Simulation summary

r2SCAN+U predicts that Na3Cr3MoO8 (C2/m) has a m*h,b of 12 m_0 and an effective mass of holes at 17° to the a-axis of 21 m_0. r2SCAN+rVV10 gives monoclinic LiBa2AsO (P21/m, no. 11) a m*h,b of 0.25 m_0, a hole eff. mass (2° from c) of 2.4 m_0 and a hole effective mass at 2° from the normal to the bc plane of 15 m_0.